First-principles data

* scandium aluminum nitride (ScAl₇N₈) (Cm), Ce_Sc center, ordered phase of the alloy: DFT (r2SCAN) (remark: this charge state isn't settled) Bader charge of the Ce atom in charge state +2 2.04 e
* amorphous In-Ga-Zn oxide (In:Ga:Zn = 1:1:4), In atom (bonded to 6 O; 2.86 Å from the defect) at interstitial H (charge +1; as a hydroxyl; nearest metals Zn at 2.3 Å, Ga at 2.6 Å, Ga at 2.7 Å, In at 2.9 Å and Zn at 2.9 Å): DFT (r2SCAN) (remark: such values missed their lab check, which had only other elements; a learned potential made the glass) C_Q(¹¹⁵In) 69 MHz, EFG asymmetry parameter η 0.43
* oxygen vacancy near the SiO₂/Si(110) interface, 2-coordinated site (all Si) in amorphous SiO₂, 3.4 Å away from interface 2: hybrid DFT (HSE06) (remark: one site in one model; one charge is only metastable; the carrier is trapped on other atoms nearby; its rebonding leaves an atom further out short of a bond; this method missed its lab check; includes rebonding) mass-weighted displacement ΔQ between charge states +1 and 0 14.6 amu^½ Å
* amorphous In-Ga-Zn oxide (In:Ga:Zn = 3:1:1), O atom (bonded to 4 In; 3.07 Å from the defect) at an O vacancy holding one H (charge +1; as H on metal; the missing O was bonded to 2 In, 1 Ga and 1 Zn; nearest metals Ga at 1.8 Å, Zn at 2.3 Å, In at 2.6 Å, In at 2.9 Å and In at 3.1 Å): HSE06 on r2SCAN geometries (remark: such values missed their lab check; a learned potential made the glass) ¹⁷O quadrupole coupling constant (C_Q) 2.63 MHz
* CH₃CHO* → CH₃CO* + H* on Pt(111): optB88-vdW//rev-vdW-DF2 (remark: the same calculation in rev-vdW-DF2 missed its lab check) transition-state energy relative to the adsorbed reactant 0.13 eV, transition-state energy relative to the gas-phase reactant -0.44 eV
* zinc-blende ZnSe (F4̄3m), B_Se center, charge state -1, 2 unpaired electrons: r2SCAN + T-matrix (remark: not checked against measurements; the defect's scattering is probably a little low; a charged defect's resonance can depend on the cell's size; leaves out scattering by the defect's spin or reorientation) lowest-lying phonon scattering resonance frequency, phase-shift derived, sharp or broad 2.9 THz
* gaseous GaF3(PMe3), name: trifluoro(trimethylphosphine)gallium: binary-encounter-Bethe (BEB) theory on G0W0 levels//ωB97X-D3(BJ) (remark: this method missed its lab check) maximum total ionisation cross section by electron impact 18.2 Å²
* amorphous ZnSnO3, reaction Sn-O + NH3 → Sn-NH2 + H-O of one molecule with one Sn-O bond, at one 1.96 Å bond picked for a low transition state, with the attacked Sn bonded to 5 O, and the leaving O to 1 Sn and 2 Zn at angles of 110° and 112° to the bond: PBE0-D3(BJ) on r2SCAN+rVV10 geometries (remark: a learned potential made the glass; the attacked bond doesn't fully break) calculated supercell band gap at Γ in the product state 3.08 eV
* dissociation of adsorbed MoI₄ into adsorbed MoI₃ and I on CH₃-precovered Mo(110) (7.1 CH₃ per nm²), surface cell area 1.12 nm²: harmonic transition-state theory on RPBE//rev-vdW-DF2 (remark: the layer rearranges into a higher form than its reference, and a lower one may exist; an adsorbed state may be short-lived; may be too fast, as any rise to the separated fragments isn't counted; the reactant is unbound in this method, so this means little) 200 °C forward rate constant, log10(k/s⁻¹) 6.5, 300 °C forward rate constant, log10(k/s⁻¹) 7.5, 400 °C forward rate constant, log10(k/s⁻¹) 8.3
* interstitial H in amorphous In-Ga-Zn oxide (In:Ga:Zn = 10:1:1), mean over sites: hybrid DFT (HSE06) (remark: a learned potential made the glass; not checked against measurements; some of its traps are shallow in r2SCAN, and may ionise in a larger cell) total energy of the O–H configuration with two electrons trapped nearby minus that of the hydride, both at charge -1 -0.32 eV
* zinc-blende GaP (F-43m), Pt on Ga's site, charge -2, spin 1/2, about Cs symmetry, nucleus: P with 4 Ga at 2.35 to 2.38 Å, 5.88 Å from the atom with the most spin: r2SCAN on HSE06 geometries net unpaired spin inside the atomic Voronoi polyhedron 0.014 electrons
* shorted wurtzite-Al₀.₆₇Sc₀.₃₃N (0001) capacitor with Pt(111) as the lower and Pd(111) as the upper electrode, 8 cation planes thick, ordered alloy with zigzag chains of the rarer cation, fcc Pt and fcc Pd strained to fit the film, abrupt single-domain model: RPBE on r2SCAN+rVV10 geometries (remark: not checked against measurements; such voltages were far off in lab checks, mostly with the wrong sign) built-in bias V_bi (TE minus BE electron barrier, D = 0) -0.05 V